Calculated properties

Q: What does HSE06 give for Ba6Co7F26 (Cm, monoclinic)?
A: The sizes of the largest moments within atomic spheres (Co) is 2.64 μB.

Q: What does r²SCAN give for Hf6RuZn5 (Cmmm, orthorhombic)?
A: The unscreened plasma energy of free electrons is 1.67 eV, the least unscreened plasma energy over polarisations is 1.35 eV, the lowest plasmon is 15.94 eV, the sunlight absorbed by an opaque piece is 43 %, the daylight through a 10 nm film is 18 % and the width of hyperbolic range is 0.00 eV.

Q: What does r²SCAN+U give for MgNi2TeO6 (P2_1/c, monoclinic)?
A: The hole mass (at 15° from the normal to the bc plane) is 6.3 m_e, the hole mass (along b) is 6.6 m_e and the hole mass (at 15° from c) is 28 m_e.

Q: What does r²SCAN give for Ti6CP2 (C2/m, monoclinic)?
A: The interband ε2 (0.5 eV) is 54, the interband ε2 (0.75 eV) is 28, the interband ε2 (1 eV) is 28, the interband ε2 (1.25 eV) is 26, the interband ε2 (1.5 eV) is 24 and the interband ε2 (2 eV) is 20.

Task: estimate the r²SCAN result for ditantalum silicide (Ta2Si) (Pnma, orthorhombic).
Answer: mean interband ε2 from 800 to 2500 nm 39

Q: What does r²SCAN give for titanium monotelluride (TiTe) (P6_3/mmc, hexagonal)?
A: The states at the Fermi level per eV per atom of its element (Ti 3d) is 0.84, the states at the Fermi level per eV per atom of its element (Te 5s) is 0.004 and the states at the Fermi level per eV per atom of its element (Te 5p) is 0.084.

Q: What does r²SCAN shifted to the HSE06 gap give for CsGa3 (I-4m2, tetragonal)?
A: The computed onset above band gap is 0.26 eV, the onset of direct absorption at 10 per μm is 0.92 eV, the direct absorption at 589 nm is 55 per μm and the efficiency of an ideal solar cell 0.5 μm thick by direct absorption is 11.3 %.

Q: What does r²SCAN give for CaZr(AsO4)2 (I-4m2, tetragonal)?
A: The electron density of states mass is 1.1 m_e, the effective density of conduction states at 300 K is 3e+19 per cm³, the distance to the next conduction band is 0.55 eV, the hole mass is 3.4 m_e, the hole density of states mass is 5.1 m_e and the effective density of valence states at 300 K is 2.9e+20 per cm³.

Task: estimate the r²SCAN result for Sc3FeGa3Ge2 (P-62m, hexagonal).
Answer: plasma frequency 1.14 eV, rms Fermi velocity 1.89 ×10⁵ m/s, resistivity times mean free path 81.8 ×10⁻¹⁶ Ω m², lowest plasma frequency 1.04 eV, highest plasma frequency 1.32 eV and resistivity times mean free path along best axis 56.8 ×10⁻¹⁶ Ω m²

Q: What does r²SCAN+U+rVV10 give for RbCo2CrCl8 (R-3)?
A: The hole mass (in the ab plane) is 5.1 m_e and the hole mass (along c) is 33 m_e.

Q: What does r²SCAN give for MgHfCu2 (Fm-3m, cubic)?
A: The states at the Fermi level is 0.40 per eV per atom.

Task: estimate the r²SCAN result for TlSn2SbO8 (Cmmm, orthorhombic).
Answer: electrons per atom (filled shells, O 2p) 5.0 and band centre from the valence band top (filled shells, O 2p) -2.52 eV

Task: estimate the r²SCAN result for VFe4Rh (F-43m).
Answer: volume 13 Å³/atom

Q: What does r²SCAN give for CsCl-type lithium auride?
A: The colour CIELAB (L*) is 93, the colour CIELAB (a*) is -3, the colour CIELAB (b*) is 6 and the colour CIELAB (C*) is 6.

Task: estimate the r²SCAN result for TiReSi (P-62m).
Answer: resistivity times mean free path along worst axis 60.7 ×10⁻¹⁶ Ω m²

Task: estimate the r²SCAN result for BaMnGa3 (Pm-3m, cubic).
Answer: unscreened plasma energy of free electrons 1.51 eV, lowest plasmon 12.09 eV, sunlight absorbed by an opaque piece 50 %, daylight through a 10 nm film 24 % and mean interband ε2 from 800 to 2500 nm 24